DFT results

[PBEsol on r²SCAN+rVV10 geometries] perovskite-type SrTiO3 in which cerium replaces 1 of the titanium atoms in 8 formula units, stress-free, space group R3, pseudocubic axes a ≤ b ≤ c (remark: not checked against measurements): average BEC of Ce along a = 5.95 e, mean Ce BEC along b = 5.95 e, mean Z*cc(Ce) = 5.95 e, average BEC of O along a = -2.89 e, mean O BEC along b = -2.89 e, mean Z*cc(O) = -2.89 e